Cd4TiCaSb4 (space group P2/m); PW91; mean density of states in a window of roughly ±0.2 eV centred on E_F: 0.409 states/eV per atom; electron spin polarization in an energy window around E_F: 76.15 %; maximum local spin moment: 1.391 Bohr magnetons
Ta3Si4C5Ge2 (space group Cm); MACE-MPA-0 (machine-learned potential) (remark: without LO-TO splitting); highest optical phonon frequency at Γ: 673 1/cm
MgSnPbBr6 (space group P312); GGA-PBEsol (remark: without LO-TO splitting); highest optical phonon frequency at Γ: 201 1/cm
WIrO5 (space group Amm2), (001) biaxial strain, ε = -1.6%; r²SCAN; mean density of states in a window of roughly ±0.2 eV centred on E_F: 0.219 states/eV per atom; strain energy per atom: 13.92 meV atom⁻¹; mean in-plane normal stress in the tension-positive convention: -10.63 GPa
ordered Sc0.6Ga0.4N (space group R-3m), at the lattice parameters of Sc3In2N5; WC; conduction-band effective mass: 0.48 mₑ
CuIr2 (space group I4/mcm), under biaxial strain of +2% in the (001) plane, other dimensions fixed; PET-OMAD-S (machine-learned potential); strain energy per atom: 18.18 meV atom⁻¹; mean in-plane normal stress in the tension-positive convention: 10.35 GPa
Hf2SnSiO8 (space group I-4m2); LAK; conduction-band effective mass: 0.57 mₑ
Ta3HfO8 (space group P4/mmm); GGA-PBEsol; computed energy band gap: 0.00 eV
Al3Ga2P2As3 (space group Imm2); revPBE+D3(BJ); computed E_g (direct): 1.472 eV
zinc-blende SiGe (space group F-43m), +1.6% biaxial strain in the (110) plane, other dimensions held; GW (G₀W₀@PBE); computed E_g (direct): 2.115 eV
Ga2In2P3Sb (space group Amm2), -0.8% [100] uniaxial strain; GGA-PBE; a-axis lattice constant: 4.149 Å; cell length b: 8.322 Å; lattice constant c: 11.95 Å; ρ_calc: 4.698 g/cc; avg. NN distance r_NN: 2.492 Å; smallest first-neighbour distance of phosphorus: 2.407 Å
InH2F (space group P4/mmm), -0.75% [001] uniaxial strain; r²SCAN; mean ε_trans: 0.064 %
ZrSnGe2Se8 (space group Pmm2), under 2 GPa pressure; LDA; computed energy band gap: 0.00 eV
GaB7N4P4 (space group Pmm2); GFN1-xTB (tight binding); computed energy band gap: 0.43 eV
ordered Sc0.5In0.5N (space group R-3m); GGA-PBE; C13: 88.07 GPa; C33: 338.1 GPa; C44: 73.32 GPa
MgPbSeTe (space group P3m1); GGA-PBEsol; lowest optical phonon frequency at Γ (imaginary shown as negative): 12.81 1/cm; ε_∞ (isotropic average): 7.922; orientationally averaged refractive index in the long-wavelength limit: 2.815
ordered Mg0.5Cd0.5Te (space group I-42d), +1% [001] uniaxial strain; GGA-PBEsol (remark: without LO-TO splitting); highest optical phonon frequency at Γ: 256 1/cm
SiO2 (space group Ibam), at 8 GPa; r²SCAN; computed energy band gap: 5.70 eV [observed: SiO2 (quartz, P3121) at ambient pressure: band gap = 9.3 eV (single crystal, 298 K, indirect)]
ordered CdSe0.8Te0.2 (space group I-4m2); PET-OMat-S+D3(BJ) (machine-learned potential); lowest optical phonon frequency at Γ (imaginary shown as negative): 26.94 1/cm
SrCl2 (space group Pnnm), on the lattice of CaCl2; HSE06@PBE; computed E_g (direct): 7.037 eV [observed: unstrained SrCl2 (Fm-3m): band gap = 7.5 eV]
HgMgSeTe (space group R3m); GGA-PBEsol (remark: without LO-TO splitting); highest optical phonon frequency at Γ: 248 1/cm
ordered CdS0.75Se0.25 (space group Cm), (001) biaxial strain, ε = -4.5%; PBE+D3(BJ); computed energy band gap: 0.76 eV
O3-sodium cobalt oxide, under 20 GPa pressure; LDA (VWN); computed E_g (direct): 0.935 eV
In2GaAlO4 (space group P-6m2); GGA-PBE; heat of formation: -1.77 eV atom⁻¹
NiPdCoFe (space group Pmmm); GGA-PBEsol; a-axis lattice constant: 3.570 Å; cell length b: 3.590 Å; lattice constant c: 3.699 Å; ρ_calc: 9.805 g/cc; avg. NN distance r_NN: 2.531 Å
TiMg2GeO6 (space group R3); RPBE; conduction-band effective mass: 1.26 mₑ
CeLaTa2Se2 (space group P4mm), on the lattice of CeLaTa2Te2; GGA-PBE; avg. NN distance r_NN: 2.968 Å; mean first-shell distance at the Se site: 3.027 Å
NiAs-type chromium(II) telluride, FM; GGA-PBE; maximum local spin moment: 3.632 Bohr magnetons [observed: CrTe (NiAs type, P63/mmc): ordered moment = 2.45 μB (for Cr)]
Al2CuNi (space group P4/mmm); r²SCAN; mean density of states in a window of roughly ±0.2 eV centred on E_F: 0.212 states/eV per atom; mean Fermi speed: 9.601 10⁵ m/s
PbSiGe2 (space group P3m1); PET-OMat-S (machine-learned potential); C44: 24.57 GPa; VRH Poisson's ratio: 0.263; v_L (polycrystal): 3.782 km s⁻¹; polycrystalline transverse sound velocity: 2.146 km s⁻¹; Debye temperature from elastic constants: 235.6 K
Ir5VSc2C2 (space group P4/mbm); GGA-PBE; heat of formation: -0.23 eV atom⁻¹
PbSiS4 (space group I-4); PET-OMat-S (machine-learned potential) (remark: doubtful: it relaxed to a cell whose proportions differ from the given one's by over 8%); Voigt–Reuss–Hill shear modulus: 7.50 GPa; E_Hill: 18.64 GPa; C11: 23.52 GPa; C12: -0.63 GPa; C13: 12.14 GPa; C33: 20.75 GPa